crystal & symmetry & system & functional & result \\
\hline
hexagonal Ta$_{2}$Nb$_{3}$N$_{5}$ & P$\bar{6}$m2, hexagonal & B$_{i}^{0}$, 40-atom cell, from the pure elements & PET-OMAD-S (machine-learned potential) & E$_{f}$ 3.87 eV \\
Ga2Al3B3N8 & Pm & - & DFT (PBEsol) & CBM effective mass 0.44 m₀ \\